HSE12 predicts that YCo2Ga2 intermetallic (space group #139) has an average DOS within approximately ±0.2 eV of the Fermi level of 0.338 states/eV per atom.
WC predicts that Zr2IrSi2 (zirconium iridium silicide) (space group #71) (remark: doubtful: the average over energy may be far from the value at the Fermi level itself, and can even change the other way) has an average DOS within approximately ±0.2 eV of the Fermi level of 0.557 states/eV per atom.
BEEF-vdW predicts that Mg3VNi4 intermetallic (space group #166) (uniaxial strain ε = -1.6% along [11-20]) has an average DOS within approximately ±0.2 eV of the Fermi level of 0.813 states/eV per atom.
DFT-LDA gives Pt3Au5 intermetallic (space group #65) (remark: doubtful) an average DOS within approximately ±0.2 eV of the Fermi level of 0.509 states/eV per atom.
MS-PBEl predicts that Ti2Rh intermetallic (space group #139) (uniaxial strain ε = +1.5% along [001]) has an average DOS within approximately ±0.2 eV of the Fermi level of 0.434 states/eV per atom, a Fermi velocity averaged over the Fermi surface of 4.306 10⁵ m/s, a strain-induced change in total energy of 1.673 meV atom⁻¹ and a uniaxial stress (tension positive) of 2.678 GPa.
DFT-LDA gives CoMn intermetallic (space group #156) an average DOS within approximately ±0.2 eV of the Fermi level of 1.463 states/eV per atom, a Fermi velocity averaged over the Fermi surface of 2.386 10⁵ m/s, a spin polarization around the Fermi energy of -0.07 % and a largest local spin magnetic moment μ_spin of 1.163 Bohr magnetons.
r2SCAN meta-GGA gives In3BP4 (space group Imm2) an average DOS within approximately ±0.2 eV of the Fermi level of 0.045 states/eV per atom.
revTPSS predicts that MnB4 (manganese tetraboride) (space group #71) has an average DOS within approximately ±0.2 eV of the Fermi level of 0.128 states/eV per atom, a spin polarization around the Fermi energy of -22.29 % and a largest local spin magnetic moment μ_spin of 0.602 Bohr magnetons.
DFT-LDA gives NbSn2Se6 (niobium tin selenide) (space group #12) (under 2 GPa pressure) an average DOS within approximately ±0.2 eV of the Fermi level of 0.273 states/eV per atom.
r2SCAN meta-GGA predicts that Hf2CoCu3Al2 intermetallic (space group #156) (uniaxial strain ε = -1.6% along [11-20]) has an average DOS within approximately ±0.2 eV of the Fermi level of 0.478 states/eV per atom, a strain-induced change in total energy of 2.507 meV atom⁻¹ and a uniaxial stress (tension positive) of -3.406 GPa.
r2SCAN meta-GGA predicts that Ti5Cd3 intermetallic (space group #65) (at the lattice parameters of Ti5In3) (remark: doubtful: the average over energy may be far from the value at the Fermi level itself, and can even change the other way) has an average DOS within approximately ±0.2 eV of the Fermi level of 1.087 states/eV per atom.
DFT (PBEsol) predicts that MgLa2Zn3 (space group P4/mmm) has an average DOS within approximately ±0.2 eV of the Fermi level of 0.795 states/eV per atom.